Computed values

wurtzite Al0.75Sc0.25N with Y on 16.7% of the cation sites, (0001) film at +1% biaxial strain, one quasi-random Al28Sc12Y8N48 cell, single domain / r2SCAN+rVV10 (remark: not checked against measurements) / elastic constant C11: 258 GPa / elastic constant C12: 140 GPa / elastic constant C13: 126 GPa / elastic constant C33: 181 GPa / elastic constant C44: 98 GPa
(Zn, Hf)-codoped w-GaN with Zn on 16.7% and Hf on 16.7% of cation sites, (0001) film at +2% biaxial strain, one quasi-random Ga32Zn8Hf8N48 cell, single domain / r2SCAN (remark: not checked against measurements) / elastic constant C11: 273 GPa / elastic constant C12: 112 GPa / elastic constant C13: 103 GPa / elastic constant C33: 233 GPa / elastic constant C44: 84 GPa
Be-doped wurtzite ZnO with Be on 8.33% of cation sites, (0001) film at +2% biaxial strain, one quasi-random Zn44Be4O48 cell, single domain / PBEsol (remark: not checked against measurements) / elastic constant C11: 203 GPa / elastic constant C12: 111 GPa / elastic constant C13: 102 GPa / elastic constant C33: 191 GPa / elastic constant C44: 44 GPa
wurtzite AlN with Sc on 33.3% of the cation sites, with the dopants confined to every second basal plane, stress-free, Al32Sc16N48 cell, single domain / LDA / elastic constant C11: 309 GPa / elastic constant C12: 143 GPa / elastic constant C13: 139 GPa / elastic constant C33: 219 GPa / elastic constant C44: 89 GPa